Calculated properties

At the r2SCAN level, an O atom (of a hydroxyl; neighbours Ga at 1.86 Å (which has 4 O), Ga at 1.91 Å (4 O); H at 1.046 Å; 1.05 Å from the defect) at an O vacancy holding two H (charge +2; as one H on metal and a hydroxyl; the missing O was bonded to 1 In, 1 Ga and 1 Zn; nearest metals Zn at 1.9 Å, Ga at 2.0 Å, In at 2.5 Å, Ga at 2.7 Å and Ga at 3.1 Å) in glassy InGaZnO4 (remark: such values missed their lab check; a learned potential made the glass) shows a C_Q(¹⁷O) of 5.54 MHz and an asymmetry ηQ of the quadrupole coupling tensor of 0.49.
At the HSE06 level, a defect pair of C on the Si site and the O self-interstitial in α-quartz silica (charge +1, spin 1/2, about C1 symmetry, nucleus: Si with 4 O at 1.61 to 1.62 Å, 3.75 Å from the atom with the most spin) (remark: the isotropic part lacks core polarization) shows a ²⁹Si isotropic hyperfine coupling constant of -0.49 MHz and an axial spin-dipolar term b of the ²⁹Si A-tensor (A∥ = a_iso + 2b) of -0.29 MHz.